First-principles data

According to r2SCAN+rVV10//rev-vdW-DF2, the reaction Ti(NH3)* → Ti* + NH3* on N/Ti-terminated TiN(100) (remark: this method puts whole depositions too far uphill) has a reaction energy (each species adsorbed separately) of 0.25 eV.
At the harmonic transition-state theory on r2SCAN+rVV10//rev-vdW-DF2 level, BH2OC(CF3)(CHC(CF3)(O))(a) → BHOC(CF3)(CHC(CF3)(O))(a) + H(a) on iridium(111) (remark: the same calculation in rev-vdW-DF2 missed its lab check on barriers; a bond is so stretched that an adsorbate may be little more than its pieces; the saddle has no imaginary mode on a rigid slab; the barrier may be too low, as DFT didn't follow the whole path; the barrier may be far too high, as the path may not begin at the reactant's lowest pose) shows a log10 of the forward rate constant in s⁻¹ (200 °C) of 9.0, a log10 of the forward rate constant in s⁻¹ (300 °C) of 9.6 and a log10 of the forward rate constant in s⁻¹ (400 °C) of 10.1.
At the ωB97M-V//PBE0-D3(BJ) level, the gas-phase reaction Ba(OEt)2 → Ba(OEt) + OEt (remark: not checked against measurements) shows a bond dissociation enthalpy at 298 K of 387.7 kJ/mol, a Gibbs energy of reaction at 298 K and 1 bar of 340 kJ/mol, a Gibbs energy of reaction at 500 K and 1 bar of 305 kJ/mol and a Gibbs energy of reaction at 700 K and 1 bar of 269 kJ/mol.
At the transition-state theory on PBEsol with r2SCAN+rVV10's prefactor level, one adsorbed Cu atom at an A-type step (square microfacet) of Cu(111) with an alternating Cu–Mg step edge (remark: the same calculation in r2SCAN+rVV10 missed its lab check on barriers; the adatom is metastable, as it's lower once it enters or rearranges the surface; the added element's arrangement is assumed; the prefactor is assumed, and may be tenfold off) shows a rate per path of descending the step by exchange (25 °C) of 1.8e+07 s⁻¹, a rate per path of descending the step by exchange (100 °C) of 1.9e+08 s⁻¹, a rate per path of descending the step by exchange (250 °C) of 2.7e+09 s⁻¹ and a rate per path of descending the step by exchange (400 °C) of 1.2e+10 s⁻¹.
At the harmonic transition-state theory on r2SCAN+rVV10//rev-vdW-DF2 level, the reaction SiH2Br* → SiHBr* + H* on Si-terminated ZrSi2(021) (axes c < a < b) (remark: the same calculation in rev-vdW-DF2 missed its lab check on barriers) shows a log10 of the forward rate constant in s⁻¹ (200 °C) of 7.3, a log10 of the forward rate constant in s⁻¹ (300 °C) of 8.3, a log10 of the forward rate constant in s⁻¹ (400 °C) of 9.0 and a log10 of the backward rate constant in s⁻¹ (300 °C, per site at unit coverages) of 4.2.
At the r2SCAN level, an O atom (bonded to 1 In, 1 Ga and 1 Zn; 3.02 Å from the defect) at an O vacancy holding one H (charge +1; as H on metal; the missing O was bonded to 2 Ga and 1 Zn; nearest metals Zn at 1.9 Å, Ga at 1.9 Å, Ga at 1.9 Å, Ga at 3.2 Å and Ga at 3.4 Å) in amorphous In-Ga-Zn-O (In:Ga:Zn = 1:1:4) (remark: such values missed their lab check; a learned potential made the glass) shows a quadrupole coupling C_Q of ¹⁷O of -4.26 MHz and a field-gradient asymmetry η of 0.33.
According to HSE06 ΔSCF on r2SCAN+rVV10 geometries, an N atom (bonded to 2 C and Ga) of intact adsorbed Ga(NMe2)3 on (101) face of alpha-cristobalite SiO2 carrying 4.9 hydroxyls per square nanometre as single silanols (coverage = 0.61/nm2) (remark: its lab check passed, but had no case like this; at best metastable, as a reacted form is lower) has a core-level N 1s binding energy (from the vacuum level of the adsorbate-free surface, calibrated to one measured line) of 403.70 eV.
At the scalar-relativistic r2SCAN level, an isolated pair of neutral F and Ar atoms (lowest electronic state found, classical scattering by the repulsive part of the potential, by centre-of-mass energy) (remark: not checked against measurements) shows a momentum-transfer cross section (at 100 eV) of 2.16 Å², a momentum-transfer cross section (at 300 eV) of 1.26 Å², a momentum-transfer cross section (at 1000 eV) of 0.576 Å² and a momentum-transfer cross section (at 3000 eV) of 0.228 Å².
According to r2SCAN+rVV10, the reaction Si-H + HF → Si-F + H2 of one molecule with one Si-H bond in silicon-rich hydrogenated amorphous silicon nitride (SiN:H) with 13% H (modelled as Si52N56H16) (at one 1.48 Å bond picked as typical, with the attacked Si bonded to 1 H, 2 N and 1 Si, and the leaving H to 1 Si) (remark: the glass is a bond-switching model) has a zero-point correction to the energy of the molecule beside the bond before it reacts (relative to the free gas and the empty glass) of 0.06 eV, a zero-point correction to the transition-state energy (relative to the free gas and the empty glass) of 0.00 eV and a zero-point correction to the reaction energy (from the free gas and the empty glass, with the by-product removed to the gas) of -0.14 eV.
According to r2SCAN+rVV10, one Pd atom on free-standing pristine monolayer GaS (where it lands) has a Bader charge of Pd of 0.07 e, a Hirshfeld moment of Pd of 0.00 μB, a net spin moment of 0 μB, a shortest Pd-S distance of 2.32 Å and a shortest Pd-Ga distance of 2.42 Å.
At the PBE0-D3(BJ) level, the gas-phase reaction Al(CH3O)Cl2 → AlHCl2 + HCHO shows a magnitude of the transition state's imaginary frequency of 387 cm-1, a C-H distance in the transition state (breaking bond) of 2.127 Å, a Al-O distance in the transition state (breaking bond) of 1.933 Å and a Al-H distance in the transition state (forming bond) of 1.629 Å.
According to HSE06, substitutional hydrogen on the oxygen site in cuprite (Cu2O) (remark: spin-orbit coupling matters here, and is left out; a charge may not be stable; this method missed its lab check) has a transition level above valence band (+1/0) of 1.31 eV, a transition level below conduction band (+1/0) of 0.72 eV, a transition level above valence band (0/-1) of 1.49 eV and a transition level below conduction band (0/-1) of 0.54 eV.
At the harmonic transition-state theory on optB88-vdW//rev-vdW-DF2 level, the reaction Mo(CH2CHCH2)Cp(CO)2* → Mo(CH2CHCH2)Cp(CO)* + CO* on Mo(110) precovered with 11.4 H per nm² (lateral cell area: 1.75 nm²) (remark: the same calculation in rev-vdW-DF2 missed its lab check on clean surfaces' barriers; no saddle, as the path falls straight to the products; may be too fast, as any rise to the separated fragments isn't counted) shows a log10 of the reaction probability per collision from the gas (300 °C, if the layer doesn't block it) of 0.0.
According to LAK on r2SCAN geometries, an H atom (neighbours Ga at 1.59 Å (which has 3 O), Zn at 1.88 Å (4 O); nearest O at 2.59 and 2.79 Å) at an O vacancy holding one H (charge -1; as H on metal; the missing O was bonded to 1 In, 1 Ga and 1 Zn; nearest metals Ga at 1.8 Å, Zn at 2.1 Å, In at 2.6 Å, Zn at 2.7 Å and Zn at 3.3 Å) in a-InGaZnO4 (remark: such values missed their lab check, which had only other elements; a learned potential made the glass; it may ionize in a larger cell; metals trap two of the electrons, and in HSE06 such forms are almost never as stable as charge +1; includes a lasting rearrangement of the glass) has a quadrupole coupling C_Q of ²H of 0.078 MHz and a field-gradient asymmetry η of 0.25.
According to rev-vdW-DF2, the surface dissociation step H2(ad) → 2 H(ad) on cobalt(0001) (remark: not checked against measurements) has a reaction energy (each species adsorbed separately) of -0.81 eV.
At the B2GP-PLYP-D3(BJ)//ωB97X-D3(BJ) level, the electron-induced heterolytic cleavage RuF2(CO)4 → RuF(CO)4⁺ + F⁻ in the gas phase (remark: not checked against measurements) shows a thermochemical threshold energy at 0 K of 8.12 eV.
At the LAK on r2SCAN geometries level, an In atom (neighbours O at 2.10, 2.11, 2.16, 2.16 and 2.20 Å; nearest metal In at 3.02 Å; 2.45 Å from the defect) at an O vacancy (charge +1; the missing O was bonded to 3 In and 1 Zn; nearest metals Zn at 2.0 Å, In at 2.1 Å, In at 2.5 Å, In at 3.0 Å and Zn at 3.6 Å) in amorphous In-Ga-Zn-O (In:Ga:Zn = 4:2:3) (remark: a learned potential made the glass; it may ionize in a larger cell; this form is never the stable one in HSE06) shows a net s spin on the atom (in its PAW sphere) of 0.005 electrons, a net p spin on the atom (in its PAW sphere) of 0.002 electrons and a net d spin on the atom (in its PAW sphere) of 0.002 electrons.
According to HSE06 on r2SCAN+rVV10 geometries, layered hexagonal (held flat) AlN with Sc on 8.33% of the cation sites (clamped to the wurtzite phase's (0001) plane at +3% biaxial strain, one quasi-random Al44Sc4N48 cell) (remark: not checked against measurements) has an energy relative to the wurtzite film of 168.6 meV per formula unit.
At the PBEsol + a Boltzmann size-effect model level, NbRh3 [Pm-3m, cubic] (orientation-averaged, single crystal, diffuse surface scattering (p = 0)) (remark: not checked against measurements; its bulk resistivity comes from a calculation that missed its lab check) shows a square-wire resistivity at 295 K (5 nm wide) of 26.4 μΩ cm, a square-wire resistivity at 295 K (10 nm wide) of 17.3 μΩ cm, a square-wire resistivity at 295 K (20 nm wide) of 12.6 μΩ cm and a square-wire resistivity at 295 K (50 nm wide) of 9.79 μΩ cm.
According to ωB97M-V/SMD//B3LYP-D4, the aqueous-phase scission of the Si-O linkage by H2F3⁻ in the Si(OSiH3)2(CH3)-OSiH3 cluster representing an organosilicate low-κ dielectric (3 additional explicit water molecules, 1 M etchant, associative mechanism) (remark: this method missed its lab check) has a Gibbs energy of the reactant complex relative to the separated reactants (25 °C) of 34.2 kJ/mol, a Gibbs energy of the first transition state relative to the separated reactants (Si-F forms, 25 °C) of 65.4 kJ/mol, a Gibbs energy of the intermediate relative to the separated reactants (adduct, 25 °C) of 61.8 kJ/mol and a Gibbs energy of the product complex relative to the separated reactants (25 °C) of 24.2 kJ/mol.
According to transition-state theory on ωB97M-V//r2SCAN+rVV10, HfCl4 adsorbed on a full inhibitor layer of butanethiol (bound by BuSH + OH* → C4H9S* + H2O; 2.7 per nm²) on amorphous TiO2 with 4.1 OH per nm² (1.46 nm² cell) (remark: not checked against measurements; one patch of a glass that a learned potential made; with estimated vibrations) has a Arrhenius activation energy of molecular desorption (250 °C) of 2.22 eV, a log10 of the rate constant of molecular desorption in s⁻¹ (150 °C) of -8.6, a log10 of the rate constant of molecular desorption in s⁻¹ (250 °C) of -3.6 and a log10 of the rate constant of molecular desorption in s⁻¹ (350 °C) of -0.1.
At the PBE0-D3(BJ)//ωB97X-D3(BJ) level, the gas-phase dissociative ionization e⁻ + EtPO3H2 → CH3CH2P(O)OH + OH⁺ + 2 e⁻ (parent molecule: ethylphosphonic acid) (remark: not checked against measurements) shows a thermochemical threshold energy at 0 K of 17.88 eV.
At the DD-RSH-CAM level, an interstitial chromium atom in zinc blende SiC (remark: a lower state may be missing; a further charge may be stable; this method missed its lab check) shows a lowest stable charge of 0.00 e.
At the ωB97M-V/SMD//B3LYP-D4 with 12 explicit outer waters level, [SnF5(OH)]²⁻(aq) + HF(aq) ⇌ [SnF6]²⁻(aq) + H2O (remark: not checked against measurements, and ωB97M-V/SMD's mean absolute error on binding constants is 1.8 log units) shows a log10 of the equilibrium constant at 25 °C of 2.9 and a standard Gibbs energy of reaction at 25 °C of -16.8 kJ/mol.